AcNiAl in P213 was studied in r²SCAN (remark: +1.16 eV on another face), where its atomic hydrogen adsorption energy minus CO adsorption energy from the r²SCAN meta-GGA equals 1.36 eV.
The point defect Bᵢ in hexagonal Ta₄GaC₃ in #194 was studied in r²SCAN, where its binding energy of a single interstitial B atom equals -1.90 eV, its lattice volume expansion due to a single boron interstitial equals 7.6 Å³ and its change in total magnetic moment of the cell on adding one B atom equals 0.00 μ_B.